First-principles data

r²SCAN+rVV10 on rescaled r²SCAN geometries gives N trapped at a vacancy in Pd (Fm-3m) (vacancies in equilibrium, under 1 bar of N2, if no compound forms) (remark: not checked against measurements; run without spin, though r2SCAN would give the crystal moments) a log10 of the solubility in N atoms per host atom (100 °C) of -33.2, a log10 of the solubility in N atoms per host atom (400 °C) of -20.0 and a log10 of the solubility in N atoms per host atom (800 °C) of -13.8. PBEsol on rescaled r²SCAN geometries gives N trapped at a vacancy in Rh (Fm-3m) (vacancies in equilibrium, under 1 bar each of NH3 and H2, if no compound forms) (remark: not checked against measurements) a log10 of the solubility in N atoms per host atom (100 °C) of -46.8, a log10 of the solubility in N atoms per host atom (400 °C) of -25.0 and a log10 of the solubility in N atoms per host atom (800 °C) of -14.7. PBEsol on rescaled r²SCAN geometries predicts that the Nᵢ defect in TaC (Fm3̄m) (1 bar N₂ atmosphere, in the absence of compound formation) (remark: not checked against measurements) has a log10 of the solubility in N atoms per host atom (100 °C) of -57.1, a log10 of the solubility in N atoms per host atom (400 °C) of -33.6 and a log10 of the solubility in N atoms per host atom (800 °C) of -22.6. r²SCAN+rVV10 on rescaled r²SCAN geometries predicts that vacancy-trapped nitrogen in Ru (P6₃/mmc) (equilibrated vacancies, P_NH₃ = P_H₂ = 1 bar, provided no compound phase forms) (remark: not checked against measurements) has a log10 of the solubility in N atoms per host atom (100 °C) of -53.2, a log10 of the solubility in N atoms per host atom (400 °C) of -28.7 and a log10 of the solubility in N atoms per host atom (800 °C) of -17.2.